1. CuTcO₄ (P-3, trigonal): r2SCAN+U+rVV10 E_f -1.3 eV per atom
2. tellurite (TeO₂): r2SCAN meta-GGA E_f -1.0 eV per atom; vs lab value: formation enthalpy = -77.1 kcal/mol, or -1.11 eV/atom (tellurite)
3. Hf₂Ti₁₀Mo₄N₁₅ (I4/mmm, tetragonal): r2SCAN meta-GGA E_f -1.6 eV per atom
4. LiAlSiO₄ (Pnma, orthorhombic): r2SCAN meta-GGA E_f -3.0 eV per atom; vs lab value: LiAlSiO4 (eucryptite): formation enthalpy = -507.1 kcal/mol (298 K)
5. WMn₄Pb₄ (C2/m, monoclinic): r2SCAN meta-GGA E_f 0.3 eV per atom
6. BiIn₂SbS₆ (Pmn2₁, orthorhombic): r2SCAN+rVV10 E_f -0.6 eV per atom
7. AgSbO₃ (P23, cubic), without spin polarization: r2SCAN meta-GGA E_f -1.1 eV per atom
8. In₈Ga₆MoSiF₃₂ (C2/m, monoclinic): r2SCAN meta-GGA E_f -2.5 eV per atom
9. ScCrO₃ (R3c, rhombohedral): HSE06 hybrid DFT E_f -3.0 eV per atom
10. Ti₂CBi (C2/m, monoclinic): r2SCAN+rVV10 E_f -0.7 eV per atom
11. Cs₂SrF₄ (I4/mmm, tetragonal): r2SCAN meta-GGA E_f -3.4 eV per atom
12. HfSi (Cmcm): r2SCAN meta-GGA E_f -0.9 eV per atom; vs lab value: HfSi (Pnma): formation enthalpy = -34 kcal/mol, or -0.737 eV/atom (298 K, listed as formation energy)